{"compound": "Cl substituting for Al at the metastable form of the coincidence interface of Al3Sc(111) with N-terminated wurtzite AlN(000-1)", "system": "one solute atom per 1.16 nm², matched at 4:13 surface cells, rotated by 13.9°, AlN strained by 3.2% and 3.2%", "method": "PBEsol", "remark": "the same calculation in r2SCAN missed its lab check; an idealized interface, with no sites tried inside the AlN; the clean interface may be only metastable; the fracture surfaces are metastable; the conductor would break within itself first; includes a transfer of charge that parted faces wouldn't have", "Rice-Wang change in the work of separation per solute atom (negative if embrittling) (solute on the AlN fracture surface) [eV]": 0.08}
{"compound": "organosilicate glass (SiCOH) with one methyl group to each Si (modelled as Si22C22O33H66)", "system": "reaction Si-CH3 + H2 → Si-H + CH4 of one molecule with one Si-CH3 bond, at one 1.86 Å bond picked for a low transition state, with the attacked Si bonded to 2 O and 2 C, and the leaving C to 3 H and 1 Si at angles of 110°, 111° and 112° to the bond", "method": "r2SCAN on r2SCAN+rVV10 geometries", "remark": "the same calculation in r2SCAN+rVV10 missed its lab check on reaction energies; the glass is a bond-switching model", "reaction energy (from the free gas and the empty glass, with the by-product removed to the gas, negative if favourable) [eV]": -0.18}
{"compound": "gas-phase reaction Ru(EtCp)(dmpd) + NH3 → Ru(EtCp)(NH2) + Hdmpd", "system": "dmpd: 2,4-dimethylpentadienyl", "method": "transition-state theory on ωB97M(2)//PBE0-D3(BJ)", "remark": "not checked against measurements; the saddle lies below the separated products; the barrier from the reactants' complex may be much higher", "log10 of the rate per molecule in s⁻¹ under 100 Pa of the co-reactant (200 °C)": -16.0, "log10 of the rate per molecule in s⁻¹ under 100 Pa of the co-reactant (300 °C)": -11.4, "log10 of the rate per molecule in s⁻¹ under 100 Pa of the co-reactant (400 °C)": -8.1}
{"compound": "gas-phase reaction ReF3 → ReF2 + F", "method": "a collision-limit estimate on r2SCAN-D4//PBE0-D3(BJ)", "remark": "not checked against measurements", "log10 of an upper bound on the high-pressure rate constant in s⁻¹ (200 °C)": -33.6, "log10 of an upper bound on the high-pressure rate constant in s⁻¹ (300 °C)": -24.8, "log10 of an upper bound on the high-pressure rate constant in s⁻¹ (400 °C)": -18.7}
{"compound": "a free-standing (011) film of 8 cation layers cut from polar orthorhombic (Pca21) ZrO2", "system": "polar axis c, with 1 HF taken up on each face per 38 Å² cell", "method": "one-shot HSE06 on r2SCAN+rVV10 orbitals and geometries", "remark": "not checked against measurements; it may have no barrier to the lower form; sensitive to the arrangement of H; only metastable; the k-mesh can miss a band edge", "electron affinity (from the bulk band edge, polarization's positive face) [eV]": 2.17, "electron affinity (from the bulk band edge, polarization's negative face) [eV]": 3.97}
{"compound": "4H-silicon carbide", "space_group": "P63mc", "system": "substitutional Be on the Si site, 4H polytype, Si(h) site, q = -2, no phonon-carrier scattering, defect concentration 1×10²⁰ cm⁻³", "method": "PBEsol (partly with r2SCAN force constants) + T-matrix and Boltzmann transport", "remark": "the same calculation in r2SCAN missed its lab check on dopants that give free carriers; the defect's scattering is probably a little low; the change in the bonds probably reaches beyond the atoms calculated", "lattice thermal conductivity at 300 K (perpendicular to c) [W/(m K)]": 350, "lattice thermal conductivity at 300 K (along c) [W/(m K)]": 297}
{"compound": "a-Si3N4 with 4.3 NH2/nm² and 4.3 NH/nm²", "system": "reaction [C5H7O2]* + Hf(MeCp)2Me(OMe) → Me* + [C5H7O2]Hf(MeCp)2(OMe) (Hf(MeCp)2Me(OMe) = methoxo(methyl)bis(methylcyclopentadienyl)hafnium) at a full inhibitor layer of acetylacetone (enol) (bound by Hacac + NH2* → C5H7O2* + NH3; 3.4 per nm²), less one molecule per cell,, in-plane cell area 1.16 nm²", "method": "r2SCAN+rVV10", "remark": "an unconfirmed saddle; one patch of a glass that a learned potential made; the slab has a lower form", "Bader charge of the reacting Si atom at the transition state [e]": 3.06, "Bader charge of the reacting O atom at the transition state [e]": -1.39, "Bader charge of the reacting Hf atom at the transition state [e]": 2.37, "Bader charge of the reacting C atom at the transition state [e]": -0.46}
{"compound": "Al/1T-PtSe2 monolayer with one upper-face Se monovacancy (one Al atom, no substrate)", "method": "rev-vdW-DF2 on r2SCAN+rVV10 geometries", "remark": "not checked against measurements; may not be converged; leaving the opening costs more", "barrier to pass through the sheet from where it lands (from above) [eV]": 2.38, "barrier to pass through the sheet from where it lands (from below) [eV]": 0.11}
{"compound": "HfO2:Al (Pca2₁, 6.25% cation-site substitution, 1.56% of O sites vacant for charge balance)", "system": "in-plane cell vectors of the polar phase's (001) plane scaled by +3% biaxial strain, own orientation of lowest energy, one special quasi-random Hf30Al2O63 cell", "method": "r2SCAN+rVV10", "remark": "not checked against measurements", "shortest edge of the pseudocubic cell [Å]": 4.917, "middle edge of the pseudocubic cell [Å]": 5.148, "longest edge of the pseudocubic cell [Å]": 5.379}
{"compound": "gas-phase dissociative ionization e⁻ + GaMeBr → GaBr + CH3⁺ + 2 e⁻", "method": "B2GP-PLYP-D3(BJ)//ωB97X-D3(BJ)", "remark": "not checked against measurements", "thermochemical threshold energy at 0 K [eV]": 10.61}
{"compound": "reaction Al(CH3)2Cl* + TiF4* → Al(CH3)2ClF* + TiF3* on the Al-terminated Al3Ti(110) surface", "method": "RPBE//rev-vdW-DF2", "remark": "an adsorbate has partly split; only an estimate, as no saddle converged", "activation barrier from the separately adsorbed reactants [eV]": 1.06}
{"compound": "amorphous In-Ga-Zn oxide (In:Ga:Zn = 1:1:2)", "system": "H atom (neighbours Zn at 1.67 Å (which has 3 O), In at 1.88 Å (5 O); nearest O at 2.73 and 2.83 Å) at an O vacancy holding one H (charge -1; as H on metal; the missing O was bonded to 3 In and 1 Zn; nearest metals Zn at 1.9 Å, In at 2.2 Å, In at 2.6 Å, In at 3.1 Å and Zn at 3.7 Å)", "method": "HSE06 on r2SCAN geometries", "remark": "such values missed their lab check, which had only other elements; a learned potential made the glass; metals trap two of the electrons, and in HSE06 such forms are almost never as stable as charge +1; includes a lasting rearrangement of the glass", "quadrupole coupling C_Q of ²H [MHz]": 0.073, "field-gradient asymmetry η": 0.22}